First-principles data

AsCuFeS6Sb (R3)
functional: HSE06
calculated band gap: 0.0 eV

F6In2Ti (P-3m1)
functional: r²SCAN
volume: 16 Å³ per atom